First-principles data

At the HSE06 level, Au on Si's site near the interface of pseudomorphic Si0.75Ge0.25 on Si(001) (2.1 Å into the Si0.75Ge0.25 from interface 1, at a site bonded to 4 Si) (remark: one site in one model) shows a defect level above the Si0.75Ge0.25 VBM for a change of charge from +1 to 0 with atoms frozen in the initial-state geometry of 0.20 eV, an ionic relaxation energy in charge state 0 after a vertical transition from charge state +1 of 0.11 eV and a mass-weighted displacement ΔQ between charge states +1 and 0 of 1.7 amu^½ Å.
At the HSE06 level, interstitial germanium near the interface of a HfO2/SiO2 stack on Si0.75Ge0.25(001) strained to the Si lattice (7.0 Å into the Si0.75Ge0.25 from interface 4, the lower (001) face of Si0.75Ge0.25 against SiO2, bonded to 2 Ge + 4 Si at charge +2, bonded to 3 Si at charge -2) (remark: one site in one model; this method missed its lab check) shows a defect level above the Si0.75Ge0.25 VBM for a change of charge from 0 to -1 with atoms frozen in the initial-state geometry of 0.99 eV, an ionic relaxation energy in charge state -1 after a vertical transition from charge state 0 of 0.10 eV, a defect level above the Si0.75Ge0.25 VBM for a change of charge from -1 to 0 with atoms frozen in the initial-state geometry of 0.78 eV, an ionic relaxation energy in charge state 0 after a vertical transition from charge state -1 of 0.11 eV and a mass-weighted displacement ΔQ between charge states 0 and -1 of 2.6 amu^½ Å.